Calculated properties

Ca2Pd6BSb (#166) by DFT-r2SCAN => compression modulus 101 GPa
NaY2BiO6 (R3) by DFT-r2SCAN => r2SCAN E_g w/o SOC 2.41 eV
CuRh5Se8 (#216) by DFT-r2SCAN => average Bader volume per Cu atom 15.3 Å^3, average Bader volume per Rh atom 16.5 Å^3, average Bader volume per Se atom 22.0 Å^3
BaSm2Sc2O7 (#136) by DFT-r2SCAN => compression modulus 149 GPa